| Compound | Space group | System | Theory | Remark | Result |
|---|---|---|---|---|---|
| BaPbO3 | Imma | species: O2, start: crystal | DFT (PBE) | - | energy to give off O2 1.47 eV per molecule; mass that the first step gives off as O2 1.4 % |
| NaTlO₂ | R3̄m | species: O2, start: crystal | DFT (PBE) | - | energy to give off O2 2.72 eV per molecule; mass that the first step gives off as O2 6.2 % |
| RbBaCrO₄ | Ama2 | - | a search for the first decomposition (r2SCAN+U), in part estimated by learned potentials | the crystal is unstable | energy to give off O2 3.39 eV per molecule |
| CsNaO₂ | Pmmn | - | DFT (r2SCAN) | the crystal is unstable | energy to give off O2 0.70 eV per molecule |
| BaSr₃Co₄O₁₂ | P1̄ | - | r2SCAN+U | the crystal is unstable | energy to give off O2 -1.90 eV per molecule |
| Li5IO6 | C2/m | species: O2, start: crystal | DFT (PBE) | - | energy to give off O2 2.43 eV per molecule; mass that the first step gives off as O2 24.8 % |
| NaRa₂OsO₆ | R3̄m | - | DFT (r2SCAN) | the crystal is unstable | energy to give off O2 5.11 eV per molecule |
| NaGdAg₆O₈ | Pm3̄ | - | DFT (r2SCAN) | the crystal is unstable | energy to give off O2 0.13 eV per molecule |
| RaO₂ | I4/mmm | - | DFT (r2SCAN) | - | energy to give off O2 1.69 eV per molecule; mass that the first step gives off as O2 6.2 % |
| Ba₂MnNbO₆ | I4/mmm | - | DFT (r2SCAN) | the crystal is unstable | energy to give off O2 6.68 eV per molecule |
| K3CoO4 | I-42m | - | r2SCAN+U | the crystal is unstable | energy to give off O2 -2.12 eV per molecule |
| Ra₂PbO₄ | C2/m | - | DFT (r2SCAN) | the crystal is unstable | energy to give off O2 2.61 eV per molecule |
| Na₄FeO₅ | I4 | - | r2SCAN+U | the crystal is unstable | energy to give off O2 -0.29 eV per molecule |
| dicalcium ferrite | Ima2 | species: O2 | DFT (r2SCAN) | - | energy to give off O2 5.95 eV per molecule; mass that the first step gives off as O2 17.7 % |
| sodium iodate | Pnma | species: O2 | DFT (r2SCAN) | - | energy to give off O2 1.21 eV per molecule; mass that the first step gives off as O2 24.3 % |
| Na3SrBiO5 | P-1 | - | DFT (r2SCAN) | the crystal is unstable | energy to give off O2 2.48 eV per molecule |
| Ba₂ScRuO₆ | Fm3̄m | - | DFT (r2SCAN) | - | energy to give off O2 5.32 eV per molecule; mass that the first step gives off as O2 7.7 % |
| PbO2 | Pnma | - | DFT (r2SCAN) | the crystal is unstable | energy to give off O2 -0.07 eV per molecule |
| Ra2AgO3 | P-1 | - | DFT (r2SCAN) | the crystal is unstable | energy to give off O2 1.13 eV per molecule |
| Sr₃OsO₆ | P2₁/c | - | DFT (r2SCAN) | the crystal is unstable | energy to give off O2 4.31 eV per molecule |
| Ba₂ScOsO₆ | Fm3̄m | - | DFT (r2SCAN) | - | energy to give off O2 5.54 eV per molecule; mass that the first step gives off as O2 6.6 % |
| Ba₂AgO₃ | Immm | - | DFT (r2SCAN) | - | energy to give off O2 2.45 eV per molecule; mass that the first step gives off as O2 3.7 % |
| Ba₂GdBiO₆ | Fm3̄m | - | DFT (r2SCAN) | the crystal is unstable | energy to give off O2 3.61 eV per molecule |
| double perovskite barium lutetium tantalate | - | - | DFT (r2SCAN) | - | energy to give off O2 11.17 eV per molecule; mass that the first step gives off as O2 8.3 % |